First-principles data

Q: What does r²SCAN give for ScZr2Al6 (space group P6/mmm)?
A: The DOS near EF (about ±0.2 eV) is 0.340 states/eV per atom.

Q: What does DFT-LDA give for BTe (space group Fmm2)?
A: The volume per atom is 20.6 Å3/atom.

Task: estimate the r2SCAN+D3(BJ) result for Ba4SiGeO8 (space group Pmn2_1) (pressurized to 4 GPa).
Answer: computed minimum direct band gap 5.535 eV

Task: estimate the CHGNet 0.3.0 (machine-learned potential) result for SrAg5 (space group P6/mmm) (+3% biaxial strain in the (11-20) plane) (remark: without LO-TO splitting).
Answer: top zone-centre optical mode 164 cm⁻¹

Task: estimate the r²SCAN result for Li2Ca4PNSe2 (space group I4/mmm).
Answer: computed bandgap energy 1.65 eV

Task: estimate the AM05 result for MgFeO2 (space group I4_1/amd).
Answer: magnetic moment 0.99 Bohr magnetons per atom

Task: estimate the GGA-PBEsol result for SrAu2Ge2 (space group I4/mmm).
Answer: formation energy -0.48 eV/atom

Q: What does SG4 give for SrSiO3 (space group Pm-3m)?
A: The static k value is 19.2.
Experimentally, SrSiO3 (C2/c) has a static permittivity of 7 (approximate value).

Task: estimate the PET-MAD-S 1.6+D3(BJ) (machine-learned potential) result for MgCd4Hg3Te8 (space group P3m1).
Answer: elastic tensor component C44 10.71 GPa, Hill-averaged Poisson ratio 0.353, polycrystalline longitudinal sound velocity 3.029 km/s, transverse sound velocity vt of the polycrystalline aggregate 1.444 km/s and Debye temperature (elastic) 148.5 K

Task: estimate the r²SCAN result for Al2Ga2S5Se (space group C2).
Answer: computed minimum direct band gap 1.786 eV

Q: What does HISS give for InSnSb2 (space group Cmmm) (at the lattice parameters of AuSnSb2) (remark: doubtful)?
A: The average electron speed at the Fermi level is 9.702 10⁵ m/s.

Q: What does r²SCAN give for Au2CuSbSe4 (space group I-42m)?
A: The formation energy is -0.04 eV/atom.

Q: What does r2SCAN+SOC give for ScTa3Zr2 (space group P-62m)?
A: The volume per atom is 20.5 Å3/atom.

Q: What does HSE give for In2PbBr6 (space group R3)?
A: The computed minimum direct band gap is 3.194 eV and the reciprocal of the direction-averaged inverse hole effective mass is 2.380 m₀.

Q: What does TM give for NbIn2 (space group P4/mmm)?
A: The DOS near EF (about ±0.2 eV) is 0.348 states/eV per atom and the average electron speed at the Fermi level is 5.979 10⁵ m/s.

Q: What does r²SCAN give for HfTa2Mo (space group P4/mmm) (on the lattice of TiTa2Mo)?
A: The DOS near EF (about ±0.2 eV) is 1.154 states/eV per atom, the average electron speed at the Fermi level is 4.593 10⁵ m/s, the direction-averaged Drude plasma frequency is 6.993 eV, the unscreened plasma energy in the basal plane is 7.441 eV, the Drude ħω_p (c-axis component) is 5.999 eV and the direction-averaged ρλ is 5.673 10⁻¹⁶ Ω m².

Q: What does PET-OMAD-S (machine-learned potential) give for Ba2SrCu3O6 (space group C2/m) ((100)-plane biaxial strain: +2.4%)?
A: The volume per atom is 14.6 Å3/atom.

Q: What does r²SCAN give for HfNbAl4 (space group F-43m)?
A: The resistivity ρ at 300 K is 19.1 μΩ cm.

Task: estimate the GGA-PBEsol result for LiMgLaPd2 (space group I-4m2) (+1.6% uniaxial strain along [100]).
Answer: volume per atom 19.9 Å3/atom

Q: What does GGA-PBEsol give for In5Ge (space group Cmmm)?
A: The volume per atom is 24.3 Å3/atom.

Q: What does SevenNet-l3i5 (machine-learned potential) give for Nb3CoIr2Al6 (space group Cmmm) (remark: doubtful: it relaxed to a cell whose proportions differ from the given one's by over 8%)?
A: The volume per atom is 15.1 Å3/atom.

Q: What does HSE give for Cd4Zn2SeS3Te2 (space group C2) ((001)-plane biaxial strain: -4.5%) (remark: without LO-TO splitting)?
A: The top zone-centre optical mode is 298 cm⁻¹.

Q: What does HSE give for HfV2O4 (space group I41/amd)?
A: The computed bandgap energy is 3.17 eV.

Q: What does PBEsol+D3(BJ) give for Ba2AgCu (space group R3m) ((11-20)-plane biaxial strain: -2%)?
A: The DOS near EF (about ±0.2 eV) is 0.683 states/eV per atom and the average electron speed at the Fermi level is 3.671 10⁵ m/s.

Q: What does HSE give for TiCr5Ga2 (space group P-4m2)?
A: The frequency of the lowest Γ-point optical mode (negative values denote imaginary frequencies) is 93.46 cm⁻¹.

Task: estimate the HSE result for Hf2MnPd (space group Fm-3m).
Answer: formation energy -0.02 eV/atom

Task: estimate the r2SCAN+rVV10 result for hexagonal close-packed Ni.
Answer: magnetic moment 0.69 Bohr magnetons per atom
Experiment gives Ni (Fm-3m) a saturation moment per atom of 0.606 μB (at absolute zero).

Task: estimate the r²SCAN result for InGa4P5 (space group R3m) (-2% uniaxial strain along [0001]).
Answer: volume per atom 21.1 Å3/atom

Task: estimate the PBEsol+D3 result for KSnFI2 (space group P2_1/m) (remark: doubtful: it includes the strain energy of another functional's geometry).
Answer: formation energy -1.68 eV/atom

Q: What does PET-MAD-S 1.6 (machine-learned potential) give for Ag4SiGeS6 (space group Cm)?
A: The transverse sound velocity vt of the polycrystalline aggregate is 1.474 km/s and the Debye temperature (elastic) is 178.3 K.

Q: What does rVV10 give for InSbS3 (space group Cmc2_1) (remark: without LO-TO splitting)?
A: The top zone-centre optical mode is 293 cm⁻¹.

Task: estimate the r²SCAN result for CsRb5OTe2 (space group Cm).
Answer: direction-averaged optical dielectric constant 3.768 and isotropically averaged refractive index n(λ → ∞) 1.941